Formula  Symmetry  System  Functional  Remark  Result
sapphire (aluminum oxide)  -  Sb_Al center, charge -2, atom: Al with 6 O at 1.88 to 2.21 Å, 2.7 Å from the defect  r2SCAN meta-GGA  -  QTAIM atomic charge of Al in the ground state 2.46 e; shift in the QTAIM atomic charge of Al from its value in the defect-free crystal -0.05 e
amorphous In-Zn mixed oxide with a molar In-to-Zn ratio of 1:3  -  O atom (bonded to 4 Zn; 2.74 Å from the defect) at interstitial H (charge -1; as H on metal; nearest metals Zn at 1.7 Å, Zn at 1.7 Å, In at 2.6 Å, Zn at 2.8 Å and Zn at 3.0 Å)  r2SCAN meta-GGA  not checked against measurements; a learned potential made the glass; usually not the lowest form at this charge; includes a lasting rearrangement of the glass; without the cell's charged background, about 0.2 eV higher per unit of positive charge; with the core hole its sign may differ  ΔE_B(O 1s, initial state) with respect to the pristine-film O average 0.04 eV; O 1s binding energy shift in the initial-state approximation, relative to the same atom without the defect -0.27 eV
reaction Rh(Cp)* → Rh(cyclo[CCHCHCHCH])* + H* on Rh(211)  -  -  rev-vdW-DF2  this method puts whole depositions too far uphill  reaction energy at infinite separation of the adsorbed species 0.17 eV
structurally distorted (100)-oriented cubic TaN with a bare surface  -  C atom (bonded to O and Mo, and to 2 Ta of the surface; one of 2 alike) of intact adsorbed Mo(CO)6, surface concentration Γ = 0.65 nm⁻²  r2SCAN on r2SCAN+rVV10 geometries  the thin slab distorts; the surface is metastable, as it has a lower form  atoms-in-molecules (AIM) charge on C in the ground state 0.15 e; final-state Bader charge of C, including the core-hole charge -0.50 e; adsorbate's uptake of Bader electrons in response to core ionisation (overstates the charge transfer) 1.09
the reaction SiH2N(C(CH3)(NCH3))(CH3)* → SiHN(C(CH3)(NCH3))(CH3)* + H* on Si-terminated NiSi2(111)  -  -  optB88-vdW//rev-vdW-DF2  not checked against measurements  reaction energy at infinite separation of the adsorbed species 0.01 eV
aqueous cleavage of the Ge-F bond of [GeF5-F]²⁻ by water (helped by HF)  -  explicit solvation by 3 extra waters, 1 molar etchant, dissociative channel  ωB97M-V/SMD//B3LYP-D4  this method missed its lab check; no saddle was found, so a constrained structure stands in for it; continuum solvation is poor at so high a charge  G_rel(TS2) at 25 °C (Ge–O bond making, isolated reactants = 0) 81.3 kJ mol⁻¹
isolated Ar⁰–W⁰ atom pair  -  b = 0 trajectory on the lowest electronic state found, as a function of relative translational energy  scalar-relativistic CCSD(T)  not checked against measurements; lacks spin-orbit coupling, which matters here  minimum internuclear distance at a collision energy of 1 eV 2.306 Å; minimum internuclear distance at a collision energy of 3 eV 1.956 Å; minimum internuclear distance at a collision energy of 10 eV 1.658 Å; minimum internuclear distance at a collision energy of 30 eV 1.385 Å; minimum internuclear distance at a collision energy of 100 eV 1.083 Å
amorphous TiO₂ with 4.1 OH per 100 Å² of surface  -  MoO2Cl2 adsorbed on a full inhibitor layer of trimethoxy(propyl)silane (bound by Si(nPr)(OMe)3 + H* → SiC5H13O2* + CH4O; 2.0 per nm²), 1.46 nm² supercell  rev-vdW-DF2//r2SCAN+rVV10  not checked against measurements; one patch of a glass that a learned potential made  adsorption energy of the intact molecule, negative when bound -1.16 eV
wurtzite Al₀.₇₅Sc₀.₂₅N(0001) thin-film capacitor with its top and bottom W(110) electrodes shorted together  -  8 cation planes thick, ordered alloy with zigzag chains of the rarer cation, bcc W strained to fit the film, abrupt single-domain model, planes counted from the interface that the polarization points away from  r2SCAN+rVV10  not checked against measurements; the electrode is strained by up to 6.7%  out-of-plane polar shift between the cation and anion sublattices at cation layer 7 0.57 Å; out-of-plane polar shift between the cation and anion sublattices at cation layer 8 0.61 Å
monoclinic gallium(III) oxide  -  O vacancy, O site with CN = 4, charge q = 0, n_def = 1×10²⁰ cm⁻³, directional average  HSE06 (partly with r2SCAN force constants) + T-matrix and Boltzmann transport  the same calculation in r2SCAN missed its lab check; a lower structure may have been missed; this charge state may not be the stable one  κ_lat at 300 K with boundary scattering (L = 20 nm) 5.02 W m-1 K-1; κ_lat at 300 K with boundary scattering (L = 100 nm) 7.62 W m-1 K-1; κ_lat at 300 K with boundary scattering (L = 1000 nm) 11.2 W m-1 K-1
a single Co adatom on Mo(110) with Sn in a quarter of its top layer  -  -  transition-state theory on RPBE with r2SCAN+rVV10's prefactor  not checked against measurements; the added element's arrangement is assumed  surface-diffusion hop rate per path, lowest-barrier direction, 25 °C 0.00010 s⁻¹; surface-diffusion hop rate per path, lowest-barrier direction, 100 °C 0.21 s⁻¹; surface-diffusion hop rate per path, lowest-barrier direction, 250 °C 1200 s⁻¹; surface-diffusion hop rate per path, lowest-barrier direction, 400 °C 150000 s⁻¹
a-In–Ga–Zn–O with cation ratio In:Ga:Zn = 1:1:4  -  In atom (with a share of the trapped electrons; neighbours O at 2.08, 2.13 and 2.14 Å; nearest metal In at 2.66 Å; 4.4 Å from the defect) at interstitial H (charge -1; as a hydroxyl; nearest metals Zn at 2.2 Å, Zn at 2.3 Å, In at 2.5 Å, Zn at 2.7 Å and Zn at 2.9 Å)  LAK ΔSCF on r2SCAN geometries  not checked against measurements; a learned potential made the glass; metals trap two of the electrons, and in HSE06 such forms are almost never as stable as charge +1; includes a lasting rearrangement of the glass; without the cell's charged background, about 0.2 eV higher per unit of positive charge  In 3d chemical shift in binding energy, referenced to the average of all In sites in the defect-free film -0.32 eV
InGaZnO4  P2/m  Mg on Zn's site next to a vacancy of Zn, Ga and Zn ordered in rows, charge -1, spin 1/2, about C1 symmetry, nucleus: Zn with 4 O at 1.97 to 1.99 Å, 1.99 Å from the atom with the most spin  r2SCAN on HSE06 geometries  this charge is never the stable one  quadrupole coupling constant of ⁶⁷Zn 9.96 MHz; local spin population from Voronoi analysis 0.006 electrons
the gas-phase reaction SiMe3(NC4H8) → SiMe2(NC4H8) + Me  -  NC4H8: pyrrolidino  a collision-limit estimate on ωB97M-V//PBE0-D3(BJ)  not checked against measurements  common logarithm of an upper bound on the high-pressure-limit rate constant in s⁻¹ at 200 °C -24.2; common logarithm of an upper bound on the high-pressure-limit rate constant in s⁻¹ at 300 °C -16.7; common logarithm of an upper bound on the high-pressure-limit rate constant in s⁻¹ at 400 °C -11.5
gaseous GeEt2  -  name: diethylgermanium  ωB97X-D3(BJ)  -  zero-point energy 3.515 eV
gaseous TiCp2Me⁻  -  anion of: bis(cyclopentadienyl)(methyl)titanium  ωB97M-V//ωB97X-D3(BJ)  -  spin multiplicity of the ground state 3
vanadium aluminum carbide (V₂AlC)  P6₃/mmc  slip by 1/3[2-1-10] on the (01-10) plane, d = 0.83 Å between the atomic planes on either side of the cut  LDA on r2SCAN geometries  not checked against measurements  γ_us (normal relaxation only) 3167 mJ/m²
a 4-atom Al cluster on monolayer WS2  -  unreacted with the surface  r2SCAN+rVV10 in VASP  this method missed its lab check  energy of the heaped or upright form less the flat-lying form 0.60 eV
O vacancy in the vicinity of the a-SiO₂/a-Al₂O₃ interface  -  0.9 Å into the amorphous SiO2 from interface 1, total charge 0, reaction: Si-Si + H2 → Si-H + H-Si  RPBE  one path at one site in one model; not checked against measurements  energy barrier from the initial state to the transition state 2.66 eV; backward barrier 1.66 eV; ΔE_rxn 1.00 eV
reaction Al(CH3CH(CH2)CH3)(Cp)* → Al(CH3CH(CH2)CH3)* + (Cp)* on Al-terminated Al3Ti(110)  -  -  RPBE//rev-vdW-DF2  this method puts whole depositions too far uphill  reaction energy at infinite separation of the adsorbed species -0.27 eV
Se adatom on freestanding 1L-WSe₂ (2H, biaxial strain ε = +2%)  -  -  HSE06 hybrid DFT  not checked against measurements  binding energy of the free neutral atom to the sheet (positive if bound) 0.96 eV
step Al(N(CH₃)₂)L* → AlL* + N(CH₃)₂* (L = N,N'-dimethylacetamidinate) on Al/Rh-terminated RhAl(110)  -  Me-amd: N,N'-dimethylacetamidinate  RPBE//rev-vdW-DF2  this method puts whole depositions too far uphill  reaction energy at infinite separation of the adsorbed species 0.30 eV
interstitial H at the (211) twin boundary in θ-CuAl2  -  areal solute density 1/0.74 nm⁻²  RPBE  not checked against measurements  Rice-Wang change in work of separation per solute atom, solute at its most stable site on either fracture surface (negative if embrittling) -0.50 eV
reaction Ir(MeCp)(chd)* → Ir(chd)* + (MeCp)* on Ir(111) precovered with 3.7 NH per nm²  -  1.61 nm² cell, chd: 1,3-cyclohexadiene  RPBE//rev-vdW-DF2  the search may have missed a lower arrangement of the layer; DFT didn't follow the whole path; the reactant is unbound in this method, so this means little  barrier height from the adsorbed reactant to the transition state 1.72 eV
gas-phase reaction CH3I → CH3 + I  -  -  a collision-limit estimate on ωB97M(2)//PBE0-D3(BJ)  not checked against measurements  common logarithm of an upper bound on the high-pressure-limit rate constant in s⁻¹ at 200 °C -9.6; common logarithm of an upper bound on the high-pressure-limit rate constant in s⁻¹ at 300 °C -5.0; common logarithm of an upper bound on the high-pressure-limit rate constant in s⁻¹ at 400 °C -1.8
HfO2  Pca21  Al on Hf's site next to a vacancy of O, in its lowest form at each charge  HSE06 hybrid DFT  the supercell may bias an open shell's anisotropy; not checked against measurements  thermodynamic transition level ε(0/-1) relative to the valence band maximum at a hydrostatic volumetric strain of -1.5% 4.445 eV; thermodynamic transition level ε(0/-1) relative to the valence band maximum at a hydrostatic volumetric strain of +1.5% 4.408 eV; (0/-1) charge transition level above the VBM at -2% biaxial strain in the (001) plane 4.393 eV; (0/-1) charge transition level above the VBM at +2% biaxial strain in the (001) plane 4.425 eV; (0/-1) charge transition level above the VBM at -1% strain under uniaxial stress along [100] 4.408 eV; (0/-1) charge transition level above the VBM at +1% strain under uniaxial stress along [100] 4.441 eV
fragmentation of adsorbed SiI₂OH into SiI₂ and OH adspecies on Si-terminated t-MoSi₂(112)  -  -  r2SCAN+rVV10//rev-vdW-DF2  not checked against measurements; a pose with a barely broken bond is lower  reaction energy at infinite separation of the adsorbed species -0.21 eV
bixbyite indium(III) oxide  -  Ti_In center, In site with C2 symmetry, charge state +1, free-carrier scattering neglected  PBEsol (partly with r2SCAN force constants) + T-matrix and Boltzmann transport  the same calculation in r2SCAN missed its lab check on dopants that give free carriers; the defect's scattering is probably a little low  concentration of defects at which the phonon thermal conductivity at 300 K falls by 10% 1.8e+20 cm⁻³
pristine W(110)  -  reaction Ru(chd)(CO)3 → Ru(chd)(CO)2* + CO* (Ru(chd)(CO)3 = tricarbonyl(1,3-cyclohexadiene)ruthenium), supercell area 1.13 nm², p_gas = 10 Pa  transition-state theory on optB88-vdW//r2SCAN+rVV10  r2SCAN+rVV10 missed its lab check on sticking probabilities  k_B T² d ln k/dT for the reaction from the adsorbed state at 250 °C 0.37 eV; log10[k(250 °C)/s⁻¹] for the adsorbed precursor state reacting 9.6; log k_b (base 10, backward reaction, s⁻¹) at 250 °C 7.1; log10 of the forward turnover frequency in s⁻¹ at 250 °C, neglecting the reverse reaction 4.2
reaction in which OH⁻ cleaves the Si–O bond of the borosilicate glass model fragment Si(OH)₃-OB(OH)₂ in an aqueous medium  -  with 3 extra explicit water molecules and 1 M etchant, via an associative route  DLPNO-CCSD(T)/CBS//B3LYP-D4 plus ωB97M-V/SMD solvation  this method missed its lab check; the change with temperature is unreliable  log10 of the Eyring rate constant per bond (s⁻¹) at 80 °C and 1 M etchant 3.9
gaseous W(PH3)  -  name: (phosphine)tungsten  r2SCAN-D4//ωB97X-D3(BJ)  not checked against measurements  anion vertical detachment energy (after anion rearrangement) 1.17 eV
gas-phase reaction MoF6 + cyclo[NHSiH2NHSiH2] → Mo(NHSiH2NHSiH2F)F5  -  second reactant: a molecular model of a silazane ring of two Si; surface modeled: silicon nitride  ωB97X-D3(BJ)  -  r(Mo–F) of the reacting bond in the first reactant 1.82 Å; Mayer bond order (MBO) of the reactive Mo–F bond in the first reactant 0.97; Hirshfeld partial charge on the Mo atom of the first reactant 1.15 e